We ran r2SCAN+D3(BJ) on ordered HgCl$_{0.5}$I$_{0.5}$ [I4mm] (+3% [110] uniaxial strain) and found that its strain energy is 2.213 meV per atom and its uniaxial normal stress (compression negative) is 0.768 GPa.

We ran DFT-PBEsol on ordered Cd$_{0.25}$Hg$_{0.5}$Zn$_{0.25}$S [Amm2] (biaxially strained by +4.5% in the (100) plane, cell otherwise fixed) and found that its strain energy is 38.51 meV per atom and its average in-plane stress (tensile positive) is 5.396 GPa.

We ran PBEsol+D3 on ordered AlTe$_{0.5}$Se$_{0.5}$ [P-6m2] (shear strain of +3% between the [11-20] and [0001] directions) (remark: doubtful: it includes the strain energy of another functional's geometry) and found that its strain energy is 0.771 meV per atom.

We ran DFT-PBE on TiZr$_{2}$SiO$_{8}$ [Cmmm] (-3% [100] uniaxial strain) and found that its strain energy is 11.13 meV per atom and its uniaxial normal stress (compression negative) is -10.70 GPa.

When Hf2Sn2S7Se [Cm] (+1% uniaxial strain along [001]) is calculated with SevenNet-l3i5 (machine-learned potential), the strain energy is 0.390 meV per atom and the uniaxial normal stress (compression negative) is 0.501 GPa.

We ran DFT (r2SCAN) on monoclinic SnCu$_{2}$S$_{3}$ ((100) biaxial strain, ε = +1.6%) and found that its strain energy is 4.108 meV per atom and its average in-plane stress (tensile positive) is 2.185 GPa.

When Bi$_{2}$VSr [I4/mmm] ((001) biaxial strain, ε = -0.5%) is calculated with SevenNet-0 (machine-learned potential), the strain energy is 0.351 meV per atom and the average in-plane stress (tensile positive) is -0.376 GPa.

When ordered In$_{0.25}$Ga$_{0.75}$As [Cm] ((100) biaxial strain, ε = -0.8%) is calculated with rSCAN, the strain energy is 1.579 meV per atom and the average in-plane stress (tensile positive) is -1.295 GPa.

When B2 LaAg ((001) biaxial strain, ε = +2%) is calculated with PET-MAD-S 1.6 (machine-learned potential), the strain energy is 0.616 meV per atom and the average in-plane stress (tensile positive) is 0.198 GPa.

When SnZnCdO$_{4}$ [Imma] ((010) biaxial strain, ε = +1.6%) is calculated with DFT-PBEsol, the strain energy is 4.057 meV per atom and the average in-plane stress (tensile positive) is 3.348 GPa.

We ran DFT-PBE on ordered In$_{0.8}$Ga$_{0.2}$As$_{0.4}$Sb$_{0.6}$ [R3m] ((001) biaxial strain, ε = +2%) and found that its strain energy is 6.248 meV per atom and its average in-plane stress (tensile positive) is 1.503 GPa.

We ran DFT-PBEsol on Cd$_{2}$MgTe$_{3}$ [P3m1] ((0001) biaxial strain, ε = +1%) and found that its strain energy is 1.311 meV per atom and its average in-plane stress (tensile positive) is 0.682 GPa.

We ran PET-MAD-S 1.6 (machine-learned potential) on GeSi2C2 [R3m] (-0.8% biaxial strain in the (0001) plane) and found that its strain energy is 1.753 meV per atom and its average in-plane stress (tensile positive) is -2.829 GPa.

When Ba2STe [R-3m] (+1.5% biaxial strain in the (0001) plane, other dimensions held) is calculated with DFT-PBEsol, the strain energy is 3.984 meV per atom and the average in-plane stress (tensile positive) is 1.210 GPa.

When orthorhombic Cd3SSeTe [Imm2] (+2% (001) biaxial strain) is calculated with DFT-PBE, the strain energy is 2.830 meV per atom and the average in-plane stress (tensile positive) is 0.800 GPa.

When WO$_{3}$ [Pm-3m] (+1.2% [111] uniaxial strain) is calculated with MACE-MPA-0 (machine-learned potential), the strain energy is 1.096 meV per atom and the uniaxial normal stress (compression negative) is 2.042 GPa.